Q: What does HISS give for a Ni-on-Mn substitution (Ni_Mn) in Al8Mn4Ca (space group No. 139) (with 25% nickel)?
A: The DOS near E_F (about ±0.4 eV) is 0.285 states/eV per atom, the electron spin polarization in an energy window around E_F is -31.06 %, the total magnetization of the cell is 11.51 Bohr magnetons and the highest spin moment of any atom is 4.079 Bohr magnetons.

Task: estimate the HSE06 hybrid DFT result for the (001) surface of CoVO4 (space group C2/m) (11.8 Å film).
Answer: calculated smallest direct gap 2.614 eV

Task: estimate the mBEEF result for a sheet of SnSSe (space group No. 15) (3-layer).
Answer: orientationally averaged effective hole mass (harmonic average) 0.778 m_0

Q: What does r2SCAN meta-GGA give for a Fe-on-Ni substitution (Fe_Ni) in NiPt5P (space group No. 123) (substitution level 1/4)?
A: The DOS near E_F (about ±0.4 eV) is 0.571 states/eV per atom, the electron spin polarization in an energy window around E_F is -31.26 % and the highest spin moment of any atom is 3.689 Bohr magnetons.

Task: estimate the r²SCAN-L result for a neutral Mg vacancy defect (v_Mg) in Pd9WMg2 (space group No. 123) (48-atom supercell, elemental reference states) (remark: doubtful: it includes the strain energy of another functional's geometry).
Answer: E_form 3.0 eV

Task: estimate the HSE06 hybrid DFT result for the CoNa3O2(100) surface (space group No. 136) (4.6 Å slab).
Answer: surface formation energy 0.5 J/m^2

Q: What does DFT-LDA give for Al2Ag2S3Te (space group No. 5)?
A: The formation enthalpy is -0.7 eV per atom.

Task: estimate the r2SCAN meta-GGA result for the Ru3Ti2Sb2(11-20) surface (space group No. 160) (4.4 Å slab).
Answer: surface formation energy 1.7 J/m^2